Simulation summary

Within r2SCAN, an O atom (bonded to 3 In and 1 Ga; 2.76 Å from the defect) at interstitial H (charge -1; as H on metal; nearest metals Zn at 1.7 Å, In at 2.0 Å, Ga at 2.4 Å, Zn at 3.0 Å and Ga at 3.1 Å) in amorphous InGaZnO4 (cooled at 3 K/ps) (remark: such values missed their lab check; a learned potential made the glass; usually not the lowest form at this charge) is found to have a nuclear quadrupole coupling constant C_Q of ¹⁷O of -2.44 MHz and a quadrupolar asymmetry parameter η_Q of 0.73.